Calculated properties

| Compound | Case | Functional | Cr–F bond distance [Å] | min. bond length (Cr-OH) [Å] | Longest Cr–OH bond length [Å] | Shortest Cr–O$_w$ bond distance [Å] | Longest Cr–OH2 bond length [Å] |
|---|---|---|---|---|---|---|---|
| [CrF(OH)$_3$(H$_2$O)$_2$]⁻ anion in water | octahedral, quartet | B3LYP-D4/C-PCM with no outer waters | 1.942 | 1.926 | 1.947 | 2.156 | 2.161 |